According to r²SCAN+rVV10, a surface Zr atom (bonded to 7 O, and to N of the adsorbate; 1.2 Å below the adsorbate-free surface's top heavy atom) beside the adsorbed product of the step O-H* + SiH2(NEt2)2 → O-SiH2(NEt2)* + HNEt2 on hydroxylated (-111) surface of monoclinic ZrO2 with 4.5 bridging OH groups per nm² (surface concentration Γ = 0.75 nm⁻²) (remark: the product may have lower forms) has a length of the shortest zirconium–oxygen bond of 2.12 Å, a d_max(Zr–O) of 2.41 Å and a Zr(surface)-N(adsorbate) bond distance of 2.75 Å.